With DFT-r2SCAN, we obtain for PtIrSb₄ in #14 an interband ε2 at 3 eV of 21 and an interband ε2 at 5 eV of 10. With r2SCAN+U, we obtain for BaMgCrF7 in P21/c a VBM offset between the two spin channels of 1.46 eV and an opposite-spin CBM relative to the overall CBM of 0.91 eV.